First-principles data

Calculations on In5Hf4Mg (space group P4/mmm, no. 123) with r2SCAN yield an electronic density of states at the Fermi level N(EF) of 0.46 per eV per atom.
Calculations on Mn3F8 (space group Cc) with HSE06 yield a maximum absolute local magnetic moment on Mn (atomic-sphere integration) of 4.23 μB.
With HSE06, we obtain for LiEuSb (space group Pnma) a theoretical VBM–CBM gap of 0.2 eV.
With r2SCAN, we obtain for Am2KF8 (space group C2/m, no. 12) an electronic density of states at the Fermi level N(EF) of 0.78 per eV per atom.
Calculations on Au2PtMg6 (space group Immm, no. 71) with r2SCAN yield an ε2 at 0.5 eV excluding the intraband (Drude) term of 19, an ε2 at 0.75 eV excluding the intraband (Drude) term of 15, an ε2 at 1 eV excluding the intraband (Drude) term of 21, an ε2 at 1.25 eV excluding the intraband (Drude) term of 49, an ε2 at 1.5 eV excluding the intraband (Drude) term of 26 and an ε2 at 2 eV excluding the intraband (Drude) term of 11.
Calculations on C15H16N2O2 (space group P-1, no. 2) with r²SCAN with spin–orbit coupling yield a VB spin splitting of 0.00 meV, an α (VB spin splitting) of 0.00 eV Å, a conduction-electron spin splitting of 0.00 meV and a SOC-induced spin-splitting parameter α (conduction band) of 0.00 eV Å.
Calculations on CuYb (space group Pnma, no. 62) with r2SCAN yield a plasma frequency ωp of 3.45 eV, an rms electron group velocity at EF of 3.54 ×10⁵ m/s, a figure of merit ρ0λ of 15.4 ×10⁻¹⁶ Ω m², a lowest Drude plasma frequency of 2.90 eV, a max. plasma freq. of 3.82 eV and an electrical resistivity times electron mean free path (ρ·λ) for transport along the best axis of 12.3 ×10⁻¹⁶ Ω m².
With r2SCAN, we obtain for Zn3NiSr4 (space group Pmm2, no. 25) an elastic stiffness constant C11 of 57.9 GPa, an elastic stiffness constant C12 of 17.8 GPa, an elastic stiffness constant C13 of 19.0 GPa, an elastic stiffness constant C22 of 40.4 GPa, an elastic stiffness constant C23 of 24.7 GPa and an elastic stiffness constant C33 of 27.6 GPa.